When InMe3 adsorbed on bare anatase TiO2(001) (molecular adsorption, coverage 0.78 nm⁻²) is calculated with r2SCAN+rVV10 (remark: partly dissociated, with a bond stretched by over 18%; the real surface's reconstruction is left out; the surface is metastable, as it has a lower form; at best metastable, as a reacted form is lower in r2SCAN+rVV10; a bond of the surface opens), the shortest C(adsorbate)-Ti(surface) bond length is 2.15 angstrom, the shortest In(adsorbate)-O(surface) bond length is 2.10 angstrom and the largest Δr(In–C) upon adsorption is 0.441 angstrom. When CH2NH2 adsorbed on Si/Ti-terminated Ti5Si3(0001) is calculated with rev-vdW-DF2 (remark: the program warned about an electronic state), the shortest adsorbate-to-substrate C–Ti bond distance is 2.36 angstrom, the shortest adsorbate-to-substrate N–Ti bond distance is 2.14 angstrom, the internal C-H bond length of the adsorbate is 1.13 angstrom, the internal C-N bond length of the adsorbate is 1.49 angstrom and the internal N-H bond length of the adsorbate is 1.02 angstrom.